First-principles data

We ran RPBE//r2SCAN+rVV10 on the removal of one surface atom as HfF4(g) on rearranged surface-fluorinated m-HfO2(-111) slab bearing F, with a further 2 F substituted for each of 1.5 O atoms per nm² (1.31 nm² cell) (remark: not checked against measurements; a rebuilt layer, which a real surface needn't reach; an upper bound) and found that its E_removal (easiest site found, any ligands from the surface) is 1.19 eV.

When a free-standing 0.84 nm thick (001) film of NiSi in #62 (12 atomic layers, both faces Si-terminated and cut 0.59 Å above the next Ni layer, with 5.9 O atoms/nm² adsorbed in an ordered layer on the top face, 300 K, current along [100]) is calculated with PBEsol on rescaled r2SCAN geometries (remark: not checked against measurements), the ballistic conductance divided by width (G_b/W) is 4.82 G₀/nm, the ballistic conductance per unit cross-sectional area is 0.448 ×10¹⁵ S/m², the ratio of ballistic conductance per cross-sectional area to that of the bulk is 0.685 and the ratio of electrical conductivity to that of the bulk for a common constant relaxation time is 0.409.

When the gas-phase dissociation BCl(NEtMe) → B(NEtMe) + Cl is calculated with B2GP-PLYP-D3(BJ)//ωB97X-D3(BJ) (remark: not checked against measurements), the dissociation energy at 0 K is 3.79 eV.

We ran LAK + Boltzmann transport with a constant mean free path on pyrochlore Ir2Bi2O7 (r2SCAN structure) (remark: not checked against measurements) and found that its three-axis-averaged transverse orbital Δρ/ρ(0) at Bℓ = 100 T nm (ℓ the mean free path) is 1.5 %, its three-axis-averaged transverse orbital Δρ/ρ(0) at Bℓ = 1000 T nm (ℓ the mean free path) is 19 %, its orbital contribution to the longitudinal magnetoresistance at Bλ = 100 T nm, averaged over x, y and z is 0.35 % and its orbital contribution to the longitudinal magnetoresistance at Bλ = 1000 T nm, averaged over x, y and z is 7.8 %.

When the gas-phase reaction GaMe2(CH2tBu) → GaMe2 + CH2tBu is calculated with CCSD(T)//PBE0-D3(BJ) (remark: not checked against measurements), the bond strength as the dissociation enthalpy at T = 298 K is 310.5 kJ mol⁻¹.

We ran r²SCAN on an O atom (bonded to 2 In and 2 Ga; 3.81 Å from the defect) at an O vacancy holding one H (charge -1; as H on metal; the missing O was bonded to 2 In and 1 Ga; nearest metals Ga at 1.8 Å, In at 2.2 Å, In at 2.2 Å, Ga at 3.4 Å and In at 3.5 Å) in amorphous phase of In-Ga-Zn-O with 2:3:1 cation stoichiometry (remark: not checked against measurements; a learned potential made the glass; it may ionize in a larger cell; metals trap two of the electrons, and in HSE06 such forms are almost never as stable as charge +1; includes a lasting rearrangement of the glass; without the cell's charged background, about 0.2 eV higher per unit of positive charge; with the core hole its sign may differ) and found that its initial-state O 1s binding energy relative to the average for oxygen in the defect-free film is 0.30 eV and its initial-state contribution to the O 1s binding energy shift, referenced to the same atom with no defect present is 0.08 eV.

When the aqueous conversion of [Cd(H2O2)(OH)2(H2O)2] (distorted square pyramidal, singlet, ligand bound by 1 OH, protonated at O and coordinated O) to [Cd(HO2)(OH)(H2O)2] (tetrahedral, singlet, ligand bound by 1 O, protonated at O) (balanced by liquid water; ligand, in any protonation state: peroxide) is calculated with PBE0-D3(BJ)/SMD//B3LYP-D4 with no outer waters (remark: not checked against measurements), the standard ΔG at 25 °C is 4.0 kJ mol⁻¹.

When the gas-phase reaction TaCl4(NH2) → TaCl4 + NH2 is calculated with a collision-limit estimate on CCSD(T)//PBE0-D3(BJ) (remark: not checked against measurements), the log10 of the upper limit to the high-pressure-limit rate constant (s⁻¹) at 200 °C is -20.3, the log10 of the upper limit to the high-pressure-limit rate constant (s⁻¹) at 300 °C is -13.6 and the log10 of the upper limit to the high-pressure-limit rate constant (s⁻¹) at 400 °C is -8.8.

We ran r2SCAN-D4//PBE0-D3(BJ) on the gas-phase reaction Ta(OtBu)5 + HF → TaF(OtBu)4 + tBuOH (remark: not checked against measurements) and found that its enthalpy change of the reaction at 298 K is -62.4 kJ mol⁻¹.

We ran PBEsol on r2SCAN+rVV10 geometries on a free-standing (001) film of 6 cation layers cut from polar orthorhombic (Pca21) ZrO2 (polar axis c, with 2 HF taken up on each face per 27 Å² cell, faces named by its polarization as cut) (remark: not checked against measurements; the film left that phase as it relaxed, and what it became depends on the search; sensitive to the arrangement of H) and found that its vacuum level offset ΔE_vac (positive polar face minus negative polar face) is 0.00 eV.

We ran LAK on r2SCAN geometries on a Zn atom (bonded to 4 O; to 5 O without the defect; 3.93 Å from the defect) at an O vacancy holding one H (charge -1; as H on metal; the missing O was bonded to 1 In and 3 Zn; nearest metals In at 1.4 Å, Zn at 1.8 Å, Zn at 2.1 Å, Zn at 2.7 Å and Zn at 3.3 Å) in amorphous InZnO_x (In/Zn = 1/3) (remark: such values missed their lab check; a learned potential made the glass; it may ionize in a larger cell; metals trap two of the electrons, and in HSE06 such forms are almost never as stable as charge +1; the sign means little, as η is near 1) and found that its electric quadrupole interaction constant C_Q(⁶⁷Zn) is -17.3 MHz.

We ran transition-state theory on optB88-vdW//r2SCAN+rVV10 on trimethoxy(propyl)silane adsorbed on methyl-terminated amorphous SiO2 with residual OH (2.8 Si-CH3 and 1.4 OH per nm²), a model of SiOCH (1.45 nm² cell) (remark: not checked against measurements; one patch of a glass that a learned potential made; the slab may have a lower form) and found that its activation energy for molecular desorption from the Arrhenius equation at 250 °C is 1.15 eV, its base-10 logarithm of the rate constant for desorption of the intact molecule in s⁻¹ at 150 °C is 5.8, its base-10 logarithm of the rate constant for desorption of the intact molecule in s⁻¹ at 250 °C is 8.5, its base-10 logarithm of the rate constant for desorption of the intact molecule in s⁻¹ at 350 °C is 10.3 and its base-10 logarithm of the rate constant for desorption of the intact molecule in s⁻¹ at 450 °C is 11.5.

We ran HSE06-D3(BJ)//r2SCAN+rVV10 with a ωB97M-V cluster correction on the etch step (*N)3Si(NH2) + HF(g) → (*N)3SiF + NH3(g) (HF replacing NH2) on NH2/NH-terminated a-Si3N4 (4.3 NH2 nm⁻², 4.3 NH nm⁻²) (at the Si that starts bonded to N at 1.72, N at 1.75, N at 1.77 and N at 1.77 Å, whose 1.72 Å bond breaks, 1.16 nm² cell) (remark: r2SCAN+rVV10 missed its lab check on barriers; its edge-sharing tetrahedra may be unusually reactive; one patch of a glass that a learned potential made; one site of one small amorphous model; the surface is metastable, as it has a lower form) and found that its forward barrier from the adsorbed state is 1.02 eV, its relative TS energy (separated reactants = 0) is 0.14 eV and its reverse activation energy relative to the adsorbed products is 1.52 eV.

We ran HSE06 on r2SCAN geometries on Ge on Al's site at the intrinsic stacking fault on (111) in AlAs in #216 (charge +1) (remark: not checked against measurements) and found that its dopant segregation energy at the site closest to the fault plane, taken from the side of the polar fault with the lower dopant energy, negative values meaning segregation is favored is 0.040 eV and its dopant segregation energy at the most favorable site near the fault, taken from the side of the polar fault with the lower dopant energy, negative values meaning segregation is favored is 0.014 eV.

When Li migration by the interstitial mechanism in TaC in Fm-3m is calculated with optB86b-vdW on r2SCAN geometries (remark: not checked against measurements), the 3D migration barrier is 1.88 eV and the highest saddle-point energy along the Li diffusion path relative to bulk Li is 6.26 eV.

When HfCl4 adsorbed on a full inhibitor layer of acetylacetone (enol) (bound by Hacac + OH* → C5H7O2* + H2O; 2.8 per nm²) on (0001) surface of wurtzite CoO bearing 5.7 bridging OH groups per square nanometre, representing cobalt native oxide (1.40 nm² cell, gas at 10 Pa) is calculated with transition-state theory on r2SCAN+rVV10 (remark: not checked against measurements; with estimated vibrations), the log10 of the equilibrium fractional coverage by the intact molecule at 250 °C, ignoring reactions is 0.0.

We ran r2SCAN with HSE06 band edges on the C_O defect in TiZrPb2O6 in #160 (on the 9b site with 1 Zr + 1 Ti + 1 Pb neighbours at a mean 2.19 Å) (remark: an unsure finite-size correction; the host's gap is unsure) and found that its (6+/2-) thermodynamic transition level above the valence band edge is 2.23 eV and its (6+/2-) thermodynamic transition level below the conduction band edge is 1.64 eV.

When bis(cyclopentadienyl)ruthenium adsorbed on a full inhibitor layer of bis(dimethylamino)dimethylsilane (bound by SiMe2(NMe2)2 → SiC4H12N* + C2H6N*; 1.1 per nm²), less one molecule per cell, on bare TiN(100) slab (1.78 nm² cell, gas at 10 Pa) is calculated with transition-state theory on rev-vdW-DF2//r2SCAN+rVV10 (remark: not checked against measurements; with estimated vibrations), the log10 of the equilibrium fractional coverage by the intact molecule at 250 °C, ignoring reactions is -6.5.

We ran ωB97M-V//ωB97X-D3(BJ) on the product complex (PC) for the ligand exchange In(CH3)3(g) + Zn(C2H5)2(g) → In(C2H5)(CH3)2(g) + Zn(C2H5)(CH3)(g) (singlet) (remark: not checked against measurements) and found that its relative enthalpy ΔH at 298 K (isolated reactants taken as zero) is -33.4 kJ mol⁻¹.

When the reaction C6H9* + H2 → hexyne + H* at a full inhibitor layer of 3-hexyne (bound by hexyne → C6H9* + ½ H2; 3.3 per nm²) on bare Mo(110) (1.54 nm² cell) is calculated with r2SCAN+rVV10 (remark: this method missed its lab check on layers' densities and losses; a lower path may exist; the reference surface relaxed to a lower form; the saddle covers only part of the step; the saddle may be that of another motion; the top comes before the co-reactant splits), the activation energy E_a referenced to the adsorbed state is 0.67 eV and the E_TS − E(separated reactants) is 0.50 eV.

When the (7 -1 1) surface of Rh in #225 (unreconstructed, vicinal to (100)) is calculated with RPBE on rescaled PBEsol geometries (remark: not checked against measurements), the workfunction is 4.75 eV.

We ran r2SCAN+rVV10//rev-vdW-DF2 on CH3NC(CH3)NCO adsorbed on the Cu(111) surface (remark: the same calculation in rev-vdW-DF2 missed its lab check) and found that its adsorption energy, with more negative values meaning stronger binding is -1.67 eV and its ΔE_f [CH4(g)/NH3(g)/H2O(g)/H2(g) reference] is 5.79 eV.

We ran ωB97M-V//r2SCAN+rVV10 on SiMe2(NMe2)2 adsorbed on bare α-Al2O3(0001) (coverage 0.73 per nm², intact) (remark: not checked against measurements; at best metastable, as a reacted form is lower in r2SCAN+rVV10) and found that its E_ad (negative values indicate attraction to the surface) is -2.61 eV.

We ran HSE06+rVV10 on r2SCAN+rVV10 geometries on single In atom on suspended single-layer 1T-PtS2 with one V_S in the top face (remark: not checked against measurements) and found that its penetration barrier from above, relative to the landing site is 2.27 eV and its activation energy for passing through the sheet from below, starting from the landing site is 1.90 eV.

We ran ωB97M(2) with measured sublimation enthalpies and rev-vdW-DF2's formation energy of the solid on the reaction Ti(CH3)2Cp2(g) + Si2H6(g) → TiSi2(s) + 2 CpH(g) + C2H4(g) + 3 H2(g) (remark: the same calculation in ωB97M-V missed its lab check) and found that its heat of reaction at 298 K (ΔH) is 0.55 eV.

When an interstitial Zn in PSG, P/Si = 0.125 (mean over cells' lowest sites) is calculated with r²SCAN (remark: not checked against measurements; the glass is a bond-switching model), the (2+/+) thermodynamic transition level above the valence band edge is 2.47 eV and the (+/0) thermodynamic transition level above the valence band edge is 2.50 eV.

When the aqueous conversion of [W(OH)4(H2O)2] (distorted octahedral, triplet) to [WO(OH)2(H2O)3] (octahedral, singlet) (balanced by liquid water) is calculated with PBE0-D3(BJ)/SMD//B3LYP-D4 with no outer waters (remark: not checked against measurements), the standard ΔG at 25 °C is 51.4 kJ mol⁻¹.

When an O vacancy in amorphous In-Ga-Zn oxide (In:Ga:Zn = 3:2:1) is calculated with DD-PBE0 (remark: a learned potential made the glass; not checked against measurements), the sample-to-sample σ of the long-range E_m referenced to the deepest site, q = +2 is 0.16 eV.

We ran r2SCAN ΔSCF on r2SCAN+rVV10 geometries on an N atom (bonded to 2 C and Ti, and to Si of the surface; one of 3 alike) of intact adsorbed Ti(NMe2)4 on clean CoSi2(111) surface with Si–Co–Si trilayer termination (coverage 0.91 per nm²) (remark: not checked against measurements) and found that its N 1s core-level shift (CLS) from N bonded to 2 C and one Ti in an isolated TDMAT molecule, referred to the vacuum level by adding the adsorbate-free slab's work function is 1.33 eV, its initial-state part of the N 1s shift (relative to N bonded to 2 C and Ti in gaseous Ti(NMe2)4, after adding the adsorbate-free surface's work function) is 3.37 eV and its final-state (screening) part of the N 1s shift (relative to N bonded to 2 C and Ti in gaseous Ti(NMe2)4, after adding the adsorbate-free surface's work function) is -2.04 eV.

When hcp Pb in #194 (r2SCAN structure) is calculated with PBEsol, the average carrier speed at the Fermi level is 13.0 ×10⁵ m/s.

We ran r²SCAN on an O atom (bonded to 2 In and 1 Zn; 3.68 Å from the defect) at an O vacancy holding two H (charge +2; as one H on metal and a hydroxyl; the missing O was bonded to 2 In and 1 Ga; nearest metals Ga at 1.7 Å, In at 2.1 Å, Zn at 3.2 Å, In at 3.3 Å and Zn at 3.4 Å) in amorphous In-Ga-Zn oxide (In:Ga:Zn = 5:1:6) (remark: such values missed their lab check; a learned potential made the glass) and found that its electric quadrupole coupling constant C_Q of the O-17 nucleus is 4.54 MHz and its EFG asymmetry parameter η is 0.54.

We ran PBEsol on polar orthorhombic (Pca21) Hf0.5Zr0.5O2 with Al on 12.5% of the cation sites, Si on 6.25% of the cation sites and compensating vacancies on 3.12% of the O sites (stress-free, one quasi-random Hf13Zr13Al4Si2O62 cell, single domain, axis 1 the long one and 3 along the polarization as counted from fluorite) (remark: not checked against measurements; functionals disagree widely) and found that its d33,f piezo coefficient of a clamped thin film (c-axis direction) is -6.44 pm/V.